Simulation summary

compound & space group & method & remark & result \\
\hline
Cs$_3$Ba(PO$_4$)$_2$ & C2/m, #12 & r²SCAN & - & electron mass (at 5° from [101]) 0.67 m_e; electron mass (at 10° from [10−1]) 6.0 m_e; electron mass (along b) 9.5 m_e \\
Sc$_2$MgZr$_3$ & Cmcm, #63 & r²SCAN & - & plasma frequency 2.15 eV; rms Fermi velocity 2.10 ×10⁵ m/s; resistivity times mean free path 24.4 ×10⁻¹⁶ Ω m²; lowest plasma frequency 1.89 eV; highest plasma frequency 2.31 eV; resistivity times mean free path along best axis 22.0 ×10⁻¹⁶ Ω m² \\
CaPt$_2$Si$_4$ & Pnma, #62 & r²SCAN & - & resistivity times mean free path along worst axis 81.3 ×10⁻¹⁶ Ω m² \\
Sc$_2$Ru$_3$Ir & P6$_3$/mmc, #194 & r²SCAN & metallic, and in good metals electrons carry most of the heat & bulk over shear modulus 3.18; longitudinal sound speed 5.51 km/s; transverse sound speed 2.59 km/s; mean sound speed 2.92 km/s; Debye temperature 344 K; minimum lattice thermal conductivity 0.93 W/(m K) \\
La3CeO4Se3 & Amm2 & r²SCAN & - & nearest neighbours (La–O) 2.35 Å; nearest neighbours (Ce–O) 2.36 Å; nearest neighbours (Se–Se) 2.49 Å \\
CeYPt$_2$ & Amm2, #38 & r²SCAN & - & nearest neighbours (Ce–Pt) 2.90 Å; nearest neighbours (Y–Pt) 2.92 Å \\
CaMgSi2O6 & C2/c & r²SCAN & - & mean Bader charge (Ca) 1.61 e; mean Bader charge (Mg) 1.77 e; mean Bader charge (Si) 3.33 e; mean Bader charge (O) -1.67 e \\
La$_2$Cu$_4$Ga$_3$Si & P$\bar{4}$m2, #115 & r²SCAN & - & mean Bader basin volume (La) 21.6 Å³; mean Bader basin volume (Cu) 16.2 Å³; mean Bader basin volume (Ga) 17.8 Å³; mean Bader basin volume (Si) 18.7 Å³ \\
K$_2$MgU$_2$Te$_6$ & C2/m, #12 & HSE & - & calculated band gap 1.40 eV \\
ordered VW$_{2.5}$Mo$_{0.5}$ & Pbam, #55 & r²SCAN & - & resistivity times mean free path along worst axis 12.1 ×10⁻¹⁶ Ω m² \\
CaGa & Cmcm & r²SCAN & - & elastic constant (C11) 38.3 GPa; elastic constant (C12) 26.8 GPa; elastic constant (C13) 30.1 GPa; elastic constant (C22) 79.8 GPa; elastic constant (C23) 23.1 GPa; elastic constant (C33) 96.5 GPa \\
Sr8AuZn2 & P-1 & r²SCAN & - & volume 45.0 Å³ per atom \\